First-principles data

Task: estimate the harmonic transition-state theory on rev-vdW-DF2 result for the reaction Ru(C6H6)(chd)* → Ru(chd)* + C6H6* on Ru(10-15) precovered with 5.9 CO per nm² (1.69 nm² cell, chd: 1,3-cyclohexadiene) (remark: this method missed its lab check on clean surfaces' barriers; an adsorbate's ring lies on the surface, and has nearly left its metal; the barrier may be too high, as the path starts above the reactants' lowest state; may be too fast, as any rise to the separated fragments isn't counted).
Answer: log10(kf/s⁻¹) at 200 °C 7.4, log10(kf/s⁻¹) at 300 °C 8.4 and log10(kf/s⁻¹) at 400 °C 9.1

Q: What does harmonic transition-state theory on optB88-vdW//rev-vdW-DF2 give for the reaction NH3* + F* → NH2* + HF* on Ir(211) precovered with 12.8 F per nm² (1.09 nm² cell) (remark: the same calculation in rev-vdW-DF2 missed its lab check on clean surfaces' barriers; the layer rearranges into a higher form than its reference, and a lower one may exist)?
A: The 200 °C forward rate constant per site at unit coverages, log10(k/s⁻¹) is 1.1, the 300 °C forward rate constant per site at unit coverages, log10(k/s⁻¹) is 3.3 and the 400 °C forward rate constant per site at unit coverages, log10(k/s⁻¹) is 4.9.